LiFe6Si2Ge2 (R3m, rhombohedral) was studied in PW91 (remark: doubtful: it includes the strain energy of another functional's geometry), where its energy of mixing ΔE_mix (reference states: LiFe6Ge4 and LiFe6Si4, both in space group R-3m) equals 9.719 meV/atom.